| Formula | Space group | Case | Method | Remark | Result |
|---|---|---|---|---|---|
| YInSeS2 | Cm | - | B1WC | doubtful: it includes the strain energy of another functional's geometry | ΔE_mix vs. P3m1 YInSe3 and P3m1 YInS3 30.73 meV/atom |
| MgLa2Y | C2/m | (100)-oriented surface, 5.2-Å-thick slab | HISS | - | density of states N(E) averaged over approximately EF ± 0.2 eV 1.139 states/eV per atom |
| BaSr3Zn2 | P4mm | - | r²SCAN+SOC | - | calculated band gap Eg 0.0 eV |
| TiIrPdCu | F-43m | (110)-oriented surface, 6.4-Å-thick slab | HSE12s | - | E_vac − EF 4.5 eV |
| PtNiZn3 | C2/c | (110)-oriented surface, 8.2-Å-thick slab | vdW-DF3-opt2 | - | E_vac − EF 4.7 eV |
| K4HgP2 | R-3m | (11-20)-oriented surface, 11.2-Å-thick slab | WC | doubtful: it includes the strain energy of another functional's geometry | surface energy σ 0.4 J/m² |
| Pt6AlIn | Fm-3m | - | r2SCAN | - | isotropic Poisson ratio (VRH) 0.338; longitudinal acoustic velocity (polycrystalline average) 4.429 km s⁻¹; shear sound speed (polycrystalline) 2.190 km s⁻¹; elastic Debye temperature θD 293.8 K |
| ZrPd5In4 | P4/mmm | - | PBEsol | - | atomic volume 17 Å³/atom |
| SrCa3Pt | Pm-3m | silver-for-platinum substitution (AgPt), doped with 25% silver | PBEsol | - | density of states N(E) averaged over approximately EF ± 0.4 eV 0.724 states/eV per atom |
| Cs3RbCd2Pb2 | Pm | neutral cesium vacancy (VCs) (site 3 of 3), relative to the pure elements, supercell of 32 atoms | HSE06 | doubtful: it includes the strain energy of another functional's geometry | defect formation energy 1.0 eV |
| Sc2SnO2 | I4/mmm | - | PBEsol | - | spectral reflectance at 589 nm 24.46 %; refractive index at a wavelength of 589 nm 2.105; k (589 nm) 1.227; refractive index at a wavelength of 193 nm 1.257; k (193 nm) 1.223 |
| Ti5RuAlC3 | R3m | N substituting for C (site 3 of 3), 1 in 12 | HSE06 | - | energy of substitution -1.9 eV |
| TlCuSe | P4/nmm | neutral Se vacancy, 24-atom cell, from the pure elements | vdW-DF2 | doubtful: it includes the strain energy of another functional's geometry | defect formation energy 0.9 eV |
| Na3Cu2SbO6 | C2/m | bismuth-for-copper substitution (BiCu), 1/6 substitution | HSE06 | not the ground state; doubtful | calculated max. energy gap near EF 2.083 eV |
| ScZr2Co | - | (100) slab, ca. 9 Å thick, in the ordered crystal's own setting, outermost Co sites occupied by Ir | PBEsol | - | mean nearest-neighbor separation 2.498 Å; separation of the outermost nuclei along the surface normal 8.156 Å; minimum distance d_min from a substitution site to any atom in the rest of the slab 2.577 Å |
| CaPdIn2 | - | (001) slab, approx. thickness 8 Å, Sn instead of the outermost In | r²SCAN-L | - | E_vac − EF 4.2 eV |
| YIr3AlB | P63/mmc | - | PET-OMat-S (machine-learned potential) | - | elastic Debye temperature θD 366.2 K |
| SrAl4O7 | C2/c | sodium-for-aluminum substitution (NaAl) (site 1 of 2), 1/8 substitution | PBEsol | - | cell spin magnetic moment 2 Bohr magnetons; largest single-site spin moment (m_max) 0.519 Bohr magnetons |
| NaHS | R3m | (11-20)-oriented surface, 6.6-Å-thick slab | PBEsol | - | valence band maximum below the vacuum level 5.4 eV |
| C54 TiSi2 | - | chromium-for-silicon substitution (CrSi), 1/24 substitution | r2SCAN | - | density of states N(E) averaged over approximately EF ± 0.4 eV 0.406 states/eV per atom |
| CsCuCdSe2 | C2/m | neutral copper vacancy (VCu), supercell of 30 atoms | LDA | doubtful | cell spin magnetic moment 0.493 Bohr magnetons; largest single-site spin moment (m_max) 0.151 Bohr magnetons |
| Fe9Ge | C2/m | - | MACE-MPA-0 (machine-learned potential) | - | compression modulus 196 GPa |
| Ti5Si3 | P63/mcm | iron-for-titanium substitution (FeTi) (15-fold site), 1/20 substitution | r2SCAN | doubtful | energy of substitution 1.7 eV |
| spinel GeCu2O4 | - | ruthenium-for-copper substitution (RuCu), 1/8 substitution | r2SCAN | - | a-axis lattice constant 5.623 Å; unit-cell parameter c 9.741 Å; average distance from the impurity site to the 4 nearest atoms 2.003 Å; change in average atomic volume 1.529 % |
| Nb3Ru5B2 | P4/mbm | - | r²SCAN+D3(BJ) | - | density of states N(E) averaged over approximately EF ± 0.4 eV 0.252 states/eV per atom |
| Ti3Ni3Ge2Si | P-62m | (10-10) surface, 16.0 Å film | BEEF-vdW | - | density of states N(E) averaged over approximately EF ± 0.2 eV 0.822 states/eV per atom |
| ScCu2O4 | I41/a | - | r²SCAN+D3(BJ)-ATM | - | density of states N(E) averaged over approximately EF ± 0.4 eV 0.254 states/eV per atom; spin polarisation near the Fermi level 89.49 %; largest single-site spin moment (m_max) 0.340 Bohr magnetons |
| LiNbO2 | P63/mmc | gold-for-niobium substitution (AuNb), 1/8 substitution | HSE06 | doubtful | calculated max. energy gap near EF 0.643 eV |
| BaPd6Ge4 | P-6m2 | Sn substituting for Ge (9-fold site), 1 in 12 | optB88-vdW | - | density of states N(E) averaged over approximately EF ± 0.4 eV 0.442 states/eV per atom |
| TiCrN | P4/nmm | neutral Ti-on-Cr antisite, 24-atom cell | r2SCAN | - | density of states N(E) averaged over approximately EF ± 0.4 eV 0.530 states/eV per atom |
| Sc3RhGaAl2SnGe | Pm | - | rev-vdW-DF2 | doubtful: it includes the strain energy of another functional's geometry | formation energy from the elements -0.7 eV atom⁻¹ |
| Y5Te | P4/mmm | (110)-oriented surface, 13.4-Å-thick slab | N12 | - | E_vac − EF 2.7 eV |